Calculations on the (0 0 1) surface plane of bridgmanite (MgSiO3) with r2SCAN meta-GGA yield an ionization potential of 6.82 eV.

With r2SCAN meta-GGA, we obtain for the Y4O3N2(0 0 1) surface (Cmcm, #63) an ionization potential of 4.49 eV.

Calculations on the Tl2WO4(0001) surface (P-3m1, #164) with r2SCAN+rVV10 yield an ionization potential of 5.64 eV.

Calculations on the Sr2PdO3(0 0 1) surface (Immm, #71) with r2SCAN meta-GGA yield an ionization potential of 2.97 eV.

With r2SCAN meta-GGA, we obtain for the NaAgTa2O6(1 1 0) surface (C2/m, #12) an ionization potential of 6.58 eV.

With r2SCAN+rVV10, we obtain for the (001) surface of CsYTe4 (P4/nbm) an ionization potential of 1.15 eV.

Calculations on the (101) surface of Na3VO4 (Imma) with r2SCAN meta-GGA yield an ionization potential of 5.45 eV.

With r2SCAN+rVV10, we obtain for the (10-14) surface of SrCaO2 (R-3m) an ionization potential of 3.96 eV.

With r2SCAN meta-GGA, we obtain for the Ge3Sb2O9(0001) surface (P63/m, #176) an ionization potential of 5.75 eV.

Calculations on the K2HF(10-14) surface (R-3m, #166) with r2SCAN meta-GGA yield an ionization potential of 3.89 eV.

With r2SCAN+rVV10, we obtain for the cubic CsLiMoO4(1 1 0) surface an ionization potential of 6.92 eV.

With r2SCAN+rVV10, we obtain for the α-GaTe(2 0 -1) surface an ionization potential of 5.17 eV. Experiment gives GaTe (C2/m) an ionisation energy of 4.95 eV.

Calculations on the (0 1 0) surface plane of alamosite (PbSiO3) with r2SCAN meta-GGA yield an ionization potential of 6.31 eV.

With r2SCAN+rVV10, we obtain for the CaMgSnS4(0 1 0) surface (Pmc21, #26) an ionization potential of 6.39 eV.

With r2SCAN meta-GGA, we obtain for the Sc2SeS2(0 1 1) surface (Immm, #71) an ionization potential of 6.22 eV.

With r2SCAN meta-GGA, we obtain for the HoMoO4Cl(0 0 1) surface (C2/m, #12) (remark: 4f levels left out) an ionization potential of 8.57 eV.

Calculations on the (110) surface of CuInTe2 (I-42d) with r2SCAN+rVV10 yield an ionization potential of 4.83 eV.

With r2SCAN meta-GGA, we obtain for the (112) surface of Mg3Ru(SO4)4 (C2/m) an ionization potential of 5.65 eV.

With r2SCAN+rVV10, we obtain for the Ba2CaH6(10-11) surface (P-3m1, #164) an ionization potential of 4.79 eV.

Calculations on the (100) surface of ZrGe8Si3Se24 (C2) with r2SCAN+rVV10 yield an ionization potential of 5.80 eV.

With r2SCAN meta-GGA, we obtain for the (10-10) surface of LaZn3N3 (P63/mmc) an ionization potential of 3.51 eV.

Calculations on the Na2PdC2(10-10) surface (P-3m1, #164) with r2SCAN meta-GGA yield an ionization potential of 3.29 eV.

With r2SCAN meta-GGA, we obtain for the Ag2CrO4(0 0 1) surface (Fddd, #70) (no spin) an ionization potential of 6.07 eV.

Calculations on the Ca4Hf3Ta2N10(1 0 -1) surface (C2/m, #12) with r2SCAN meta-GGA yield an ionization potential of 3.64 eV.

With r2SCAN+rVV10, we obtain for the Cd4S3Br2(0 0 1) surface (I-4m2, #119) an ionization potential of 7.15 eV.

Calculations on the Mn3(AsO4)2(1 0 0) surface (P4332, #212) with r2SCAN+U yield an ionization potential of 4.98 eV.

With r2SCAN meta-GGA, we obtain for the CaAl2S4(3 0 1) surface (Pnma, #62) an ionization potential of 6.14 eV.

With r2SCAN meta-GGA, we obtain for the Mg3Hf5O13(0 0 1) surface (P-1, #2) an ionization potential of 6.98 eV.

With r2SCAN meta-GGA, we obtain for the BaSrBiTaO6(0 1 0) surface (Pc, #7) an ionization potential of 4.79 eV.

Calculations on the (102) surface of MgAl2SiP4 (I-42m) with r2SCAN meta-GGA yield an ionization potential of 5.76 eV.

With r2SCAN+rVV10, we obtain for the SnTe(1 1 0) surface (P213, #198) an ionization potential of 4.84 eV.

With r2SCAN meta-GGA, we obtain for the (001) surface of delta′-SrSiO3 (P21/c) an ionization potential of 6.19 eV.